First-principles data

Within rev-vdW-DF2, CHCCH(CH)O(a) → CHCHO(a) + CHC(a) on the iridium (100) surface (remark: this method missed its lab check) is found to have an Ea from the adsorbed reactant of 0.67 eV. Within RPBE//rev-vdW-DF2, the bond scission of adsorbed CH2CHCHC that gives CHCHCHC* and H* on platinum (111) is found to have an Ea from the adsorbed reactant of 0.76 eV. the reaction Ni(iPr-dad)2* → Ni(iPr-dad)* + iPr-dad* on Al/Ni-terminated NiAl(110) precovered with 21.9 Ni per nm² (1.64 nm² cell, iPr-dad: 1,4-diisopropyl-1,4-diazabutadiene) was studied in RPBE//rev-vdW-DF2 (remark: the barrier may be far too high, as the path may not begin at the reactant's lowest pose; may include the slab's own magnetism; the program warned about an electronic state; DFT didn't follow the whole path; the reactant is unbound in this method, so this means little), where its Ea from the adsorbed reactant equals 0.48 eV. the step HCHO* → HCO* + H* on hfac-precovered Rh(111) (1.3 hfac/nm²) (1.57 nm² cell, hfac: hexafluoroacetylacetonate) was studied in optB88-vdW//rev-vdW-DF2 (remark: the same calculation in rev-vdW-DF2 missed its lab check on clean surfaces' barriers), where its Ea from the adsorbed reactant equals 0.22 eV and its Ea,rev (from separately adsorbed products) equals 0.60 eV. the elementary step SiBrN(CH3)2* → N(CH3)2* + SiBr* over the Si termination of C49-TiSi2(021) indexed with a < c < b was studied in rev-vdW-DF2 (remark: this method missed its lab check), where its Ea from the adsorbed reactant equals 0.27 eV. Within RPBE//rev-vdW-DF2, the bond-breaking step that turns adsorbed H2O into adsorbed OH plus hydrogen adatom on Al/Ru-terminated RuAl(110) is found to have an Ea from the adsorbed reactant of 0.69 eV and a saddle-point energy with respect to the gaseous reactant of 0.51 eV. the reaction CH3OH* → CH3* + OH* on Ru(0001) precovered with 1.9 (Cp) per nm² (1.59 nm² cell) was studied in optB88-vdW//rev-vdW-DF2 (remark: the same calculation in rev-vdW-DF2 missed its lab check on clean surfaces' barriers), where its Ea from the adsorbed reactant equals 1.59 eV, its Ea,rev (from separately adsorbed products) equals 2.39 eV and its saddle-point energy with respect to the gaseous reactant equals 0.96 eV. Within rev-vdW-DF2, the cyclo[C(CH3)(SiCl)CHCHCHCH]* → cyclo[C(CH3)(Si)CHCHCHCH]* + Cl* step on ZrSi2(021) (Si termination, axes c < a < b) (remark: this method missed its lab check) is found to have an Ea from the adsorbed reactant of 0.34 eV.